First-principles data

1. Ge1 Si3 in Fmm2: DFT-PBE (remark: doubtful: the gap is so narrow that the bands may be crossed or inverted) theoretical direct band gap 0.359 eV
2. Hg in P6/mmm, neutral single vacancy (14-fold site), 27-atom cell: DFT-PBE average DOS within approximately ±0.4 eV of the Fermi level 0.177 states/eV per atom
3. Pb1 S1 Se1 Sn1 in Pmc2_1, Sb-on-Pb substitution, 12.5% Sb: DFT (LDA) theoretical widest DOS gap near the Fermi level E_F 0.500 eV, theoretical HOMO-LUMO energy gap ΔE_HL 0.000 eV
4. Hf1 S8 Sn3 in P-3m1: r²SCAN+D3(BJ)-ATM E_mix (ref. HfS2 and SnS2, both P-3m1) 47.92 meV per atom
5. ZrW2 in Fd-3m, neutral W vacancy, 24-atom cell: DFT-r2SCAN average outward relaxation of the first-neighbor shell around the defect -0.065 angstrom, max. displacement of host atoms 0.075 angstrom
6. (11-20)-oriented Ag1 Co1 O2 surface in R-3m, 4.3 Å film: DFT-r2SCAN electron affinity (EA) 4.64 eV
7. (001)-oriented Co2 Ni1 Si6 surface in Immm, 16.8 Å film: WC (remark: doubtful: it includes the strain energy of another functional's geometry) specific surface energy 1.96 J m⁻²
8. rhombohedral InSe, 2D slab, 1 layer: DFT (LDA) ionization potential (IP) 6.22 eV